First-principles data

Q: What does DFT (r2SCAN) give for Ca₂Ag₂Ga₃ [C2/m, #12]?
A: The spectral width of the indefinite-permittivity range is 0.00 eV and the interband ε2 averaged over 800–2500 nm is 42.

Task: estimate the DFT (r2SCAN) result for Sc2Rh4Ga3 [C2/m].
Answer: spectral width of the indefinite-permittivity range 0.00 eV and interband ε2 averaged over 800–2500 nm 32